When Si5Ge3 on SiGe3 at −2% strain is calculated with DFT (PBEsol), the barrier strain magnitude is 0.397 %.

We ran DFT (PBEsol) on a cation-initiated AlGaAsSb-on-Ga$_3$InAs$_4$ heterostructure containing Te–Zn atom pairs, with the substrate under +1% strain and found that its barrier strain magnitude is 1.30 %.

When InAs strained by −1% and capped with In$_4$PAs$_3$, anion layer first is calculated with DFT (PBEsol), the barrier strain magnitude is 0.143 %.

We ran DFT (PBEsol) on SiGe on germanium strained by −0.6% and found that its barrier strain magnitude is 1.56 %.

We ran DFT (PBEsol) on InAs strained by −1% and capped with Ga$_3$InPAs$_3$, anion layer first and found that its barrier strain magnitude is 5.50 %.

We ran DFT (PBEsol) on GaIn$_3$P$_4$/Si with a cation-terminated interface at +0% strain and found that its barrier strain magnitude is 5.79 %.